Computed values

- SmPd2Ga (Pnma): r2SCAN r2SCAN resistivity of a square wire of width 8 nm at 300 K, including any spin-orbit correction 47.9 μΩ·cm, electron transport relaxation time τtr at 300 K (Drude model, r2SCAN, incl. any SOC correction) 8.9 fs, phonon-limited resistivity at 77 K from the Ziman formula (r2SCAN, including any spin-orbit correction) 10.58 μΩ·cm, r2SCAN plasma energy including any spin-orbit correction 3.29 eV, r2SCAN phonon-limited temperature coefficient of resistivity α at 300 K with any correction for spin-orbit coupling 0.345 % per K, maximum-to-minimum directional resistivity ratio from r2SCAN with any spin-orbit coupling correction 1.95
- Mn3V3Si2(0001) surface (No. 155): r2SCAN E_vac − EF 4.2 eV
- Li2K2Te5 (No. 63): r2SCAN+rVV10 K0 19 GPa
- MgGeN2 (I-42d): r2SCAN volumetric mass density 4.43 g cm⁻³, decomposition energy (negative if stable) 27 meV per atom, cohesive energy (E_coh) 4.50 eV per atom [measured: MgGeN2 (Pna21): density = 4.41 g/cm³ (X-ray density, X-ray powder diffraction)]
- TiSe5 (Cmcm): vdW-DF3-opt2 sliding energy barrier 3.63 meV Å⁻², interlayer sliding barrier (at the harder gap if there are two) 3.63 meV Å⁻²
- double perovskite MnNiY2O6, temperature: 300, mass of: Y, mass: 114.8: Boltzmann equation in the hybrid HSE06, with Y's mass set to 114.8 (remark: without scattering by spins) average κL at 300 K (HSE06 BTE, one element's mass modified) 7.00 W/(m·K), largest eigenvalue of the κl tensor at 300 K (Peierls–Boltzmann equation, HSE06, mass of one species rescaled) 7.42 W/(m·K), HSE06 Boltzmann-transport lattice thermal conductivity κl along the poorest-conducting direction at 300 K after mass substitution on one element 6.57 W/(m·K), HSE06 BTE anisotropy factor of κ_lat (max/min over directions) at T = 300 K with the mass of one atomic species changed 1.13, HSE06-BTE mean phonon thermal conductivity κph at 300 K with no isotope disorder and the mass of one element substituted 7.03 W/(m·K), a-axis phonon thermal conductivity κph at T = 300 K from HSE06 Boltzmann transport with one element's mass artificially changed 7.06 W/(m·K)
- hexagonal perovskite Ir2MgBa3O9(11-20) surface: r2SCAN surface energy γ 1.0 J/m²
- AcBN2 (P-1): r2SCAN theoretical band gap 2.4 eV